Calculated properties

According to r2SCAN+rVV10, parallel bilayer MoSi$_2$N$_4$ at the midpoint between the AbBcBbA BcCaCcB and AbBcBbA CaAbAaC stackings (compressive normal stress of 4 GPa across the layers, letters run bottom to top, capital letters denote anions) (remark: not checked against measurements) has an energy (enthalpy) relative to AbBcBbA BcCaCcB stacking of 25.76 meV per unit cell and an interlayer distance between facing atomic planes of 2.807 Å.

At the LDA level, a parallel bilayer of WSi2N4 in AbBcBbA AbBcBbA stacking (compressive normal stress of 8 GPa across the layers, letters run bottom to top, capital letters denote anions) (remark: not checked against measurements) shows an energy (enthalpy) relative to AbBcBbA BcCaCcB stacking of 212.89 meV per unit cell and an interlayer distance between facing atomic planes of 2.974 Å.